With MACE-MPA-0+D3(BJ) (machine-learned potential), we obtain for a P dopant on a N site (PN) (site 2 of 6) in trigonal indium gallium nitride (InGaN2) (No. 156) (1 in 18) a substitution energy of 1.63 eV. With PBE, we obtain for the (001) surface of CoNiGeSi (P21) (4.6 Å film) a mean distance to the nearest neighbour of 2.351 Å, a distance between the film's outermost nuclei of 3.288 Å and a shortest distance between two atoms of 2.299 Å.